iridium (#225), jump of one solute Ru atom into a neighboring Ir vacancy, jump distance 2.72 Å, fractional displacement (0, 0.5, 0.5) / RPBE (remark: not checked against measurements; not relaxed in its magnetic state) / energy barrier 2.58 eV